First-principles data

Calculations on NbZrV2Si4 (Pmm2) with PBEsol yield a DOS near EF (about ±0.2 eV) of 0.702 states/eV per atom.
With r2SCAN, we obtain for Mo3Nb (P4/mmm) a DOS near EF (about ±0.2 eV) of 0.451 states/eV per atom and a Fermi velocity averaged over the Fermi surface of 7.755 10⁵ m/s.
With PBE, we obtain for NiAl2Co (Cm) a DOS near EF (about ±0.2 eV) of 0.512 states/eV per atom and a Fermi velocity averaged over the Fermi surface of 3.345 10⁵ m/s.
Calculations on Ge5Sn3 (Amm2) (under 5 GPa) with SCAN (remark: doubtful) yield a DOS near EF (about ±0.2 eV) of 0.051 states/eV per atom.